{"formula": "Zn on Hf's site near the interface of amorphous HfO2 on amorphous InGaZn4O7", "case": "2.5 Å into the amorphous HfO2 from interface 1, at a site bonded to 7 O", "xc": "TASK", "remark": "one site in one model; a metastable level in HSE06; involves a charge at which the stack's own anions bond to each other; not converged with the cell's size; the same calculation in HSE06 missed its lab check", "defect level (+2/+1) above E_V of a-InGaZn4O7 [eV]": 0.93}